{"formula": "subsurface interstitial N under the Pt(111) surface", "case": "the most weakly bound atom of an adsorbed layer of 4.2 N atoms/nm² (2 per cell), with the others left on the surface, most stable site up to 2.15 Å deep", "xc": "rev-vdW-DF2", "greatest distance moved by a host atom under the combined influence of the cell's N atoms [Å]": 0.31, "host deformation energy E_def (per cell, all N atoms combined) [eV]": 1.03}
{"formula": "subsurface interstitial P under the Ir(111) surface", "case": "1.7 P atoms/nm², most stable site 2.15 to 4.3 Å deep", "xc": "rev-vdW-DF2", "remark": "a host atom moved far off its site", "Δr_max (host atoms) [Å]": 1.45, "elastic energy of the host crystal [eV]": 4.28}
{"formula": "adatom of nitrogen on the (111)-oriented rhodium surface", "case": "nitrogen in the energetically favored site, area density 1.8 nm⁻²", "xc": "rev-vdW-DF2", "Δr_max (host atoms) [Å]": 0.10, "elastic energy of the host crystal [eV]": 0.19}
{"formula": "H adatom on the mixed Al/Rh-terminated RhAl(110) surface", "case": "H adlayer at 10.6 at./nm² (8 at./cell), energetically preferred site of the most weakly held atom, rest of the layer still on the surface", "xc": "rev-vdW-DF2", "greatest distance moved by a host atom under the combined influence of the cell's H atoms [Å]": 0.10, "host deformation energy E_def (per cell, all H atoms combined) [eV]": 0.36}
{"formula": "subsurface interstitial H under the ferromagnetic Co(0001) surface", "case": "H coverage of 2.1 atoms/nm², most favorable site at most 2.15 Å beneath the surface", "xc": "rev-vdW-DF2", "Δr_max (host atoms) [Å]": 0.06, "elastic energy of the host crystal [eV]": 0.09}
{"formula": "adatom of phosphorus on the (110)-oriented copper surface", "case": "phosphorus in the energetically favored site, area density 1.8 nm⁻²", "xc": "rev-vdW-DF2", "Δr_max (host atoms) [Å]": 0.17, "elastic energy of the host crystal [eV]": 0.15}
{"formula": "atomic O on the Ru(0001) surface", "case": "1.7 O atoms/nm², most stable site", "xc": "rev-vdW-DF2", "Δr_max (host atoms) [Å]": 0.09, "elastic energy of the host crystal [eV]": 0.20}
{"formula": "atomic P on the stepped Mo(321) surface", "case": "phosphorus in the energetically favored site, area density 1.8 nm⁻²", "xc": "rev-vdW-DF2", "Δr_max (host atoms) [Å]": 0.11, "elastic energy of the host crystal [eV]": 0.16}
{"formula": "subsurface interstitial F under the Si-terminated CoSi2(111) surface", "case": "the most weakly bound atom of an adsorbed layer of 4.0 F atoms/nm² (2 per cell), with the others left on the surface, most stable site up to 2.58 Å deep", "xc": "rev-vdW-DF2", "remark": "metastable, as a structure with a displaced host atom lies lower", "greatest distance moved by a host atom under the combined influence of the cell's F atoms [Å]": 1.20, "host deformation energy E_def (per cell, all F atoms combined) [eV]": 2.38}
{"formula": "interstitially dissolved O in the subsurface region of Al₃Sc(111) terminated by Al and Sc", "case": "1.1 O atoms/nm², lowest-energy site 2.15–4.3 Å below the surface", "xc": "rev-vdW-DF2", "Δr_max (host atoms) [Å]": 0.23, "elastic energy of the host crystal [eV]": 0.33}
{"formula": "F adatom on the mixed Ni/Si-terminated NiSi(111) surface", "case": "axes b < a < c, the most weakly bound atom of an adsorbed layer of 10.4 F atoms/nm² (8 per cell), with the others left on the surface, most stable site", "xc": "rev-vdW-DF2", "remark": "metastable, as a structure with a displaced host atom lies lower", "greatest distance moved by a host atom under the combined influence of the cell's F atoms [Å]": 0.48, "host deformation energy E_def (per cell, all F atoms combined) [eV]": 1.70}
{"formula": "Si-terminated PtSi(011) with H at the transition state for inward diffusion", "case": "axes b < a < c, 1.3 H atoms/nm², between its most stable site on the surface and that up to 2.37 Å deep", "xc": "rev-vdW-DF2", "Δr_max (host atoms) [Å]": 0.24, "elastic energy of the host crystal [eV]": 0.28}
{"formula": "the transition state for diffusion of O into the Al-terminated Al3Ti(110) surface", "case": "the most weakly bound atom of an adsorbed layer of 5.7 O atoms/nm² (4 per cell), with the others left on the surface, between its most stable site on the surface and that up to 2.15 Å deep", "xc": "rev-vdW-DF2", "remark": "the saddle leads to a state with another adatom moved", "greatest distance moved by a host atom under the combined influence of the cell's O atoms [Å]": 0.60, "host deformation energy E_def (per cell, all O atoms combined) [eV]": 1.25}
{"formula": "subsurface interstitial O under the ferromagnetic Ni(111) surface", "case": "2.1 O atoms/nm², lowest-energy site 2.15–4.3 Å below the surface", "xc": "rev-vdW-DF2", "Δr_max (host atoms) [Å]": 0.22, "elastic energy of the host crystal [eV]": 0.83}
{"formula": "interstitial O in the Ta(110) subsurface", "case": "1.6 O atoms/nm², lowest-energy site 2.15–4.3 Å below the surface", "xc": "rev-vdW-DF2", "Δr_max (host atoms) [Å]": 0.48, "elastic energy of the host crystal [eV]": 0.98}
{"formula": "transition state for diffusion of S into the Al-terminated θ-CuAl2(001) surface", "case": "1.4 S atoms/nm², between its most stable site on the surface and that 2.15 to 5 Å deep", "xc": "rev-vdW-DF2", "Δr_max (host atoms) [Å]": 1.13, "elastic energy of the host crystal [eV]": 2.45}